DFT results

Task: estimate the SevenNet-0 (machine-learned potential) result for Nb3V [Cmcm].
Answer: ΔE<sub>f</sub> 0.06 eV per atom

Q: What does r²SCAN+rVV10 give for rhombohedral Ga<sub>4</sub>Te<sub>2</sub>SeS [R3m, #160]?
A: The ΔE<sub>f</sub> is -0.53 eV per atom.

Task: estimate the DFT-PBEsol result for tetragonal Y<sub>2</sub>CuAl [P4/mmm, #123].
Answer: ΔE<sub>f</sub> -0.33 eV per atom

Task: estimate the optB88-vdW result for anatase-type ZrO<sub>2</sub>.
Answer: theoretical band-gap energy 3.86 eV
Measurements on ZrO2 (phase not stated) find a band gap of 5.8 eV (indirect).

Q: What does DFT-HSE06 give for monoclinic Co<sub>3</sub>Pt<sub>3</sub>Cu [Cm, #8] (+2.25% [001]/[010] shear strain)?
A: The theoretical band-gap energy is 0.00 eV.

Task: estimate the AM05 result for cubic LaIrSi [P2<sub>1</sub>3, #198] (under 2 GPa pressure).
Answer: density of states within about 0.4 eV of the Fermi energy 0.403 states/eV per atom

Task: estimate the DFT-r2SCAN result for LuBiO4 [I41/amd] (remark: doubtful: the cell is unstable against strain in DFT).
Answer: C<sub>11</sub> 210.7 GPa, C<sub>12</sub> 49.45 GPa, C<sub>13</sub> 92.14 GPa, C<sub>33</sub> 299.6 GPa and C<sub>44</sub> 50.77 GPa

Task: estimate the DFT-HSE06 result for orthorhombic Ca<sub>2</sub>Al<sub>3</sub>Ga<sub>5</sub> [Amm2, #38] ((010) in-plane biaxial strain of +1%).
Answer: theoretical band-gap energy 0.00 eV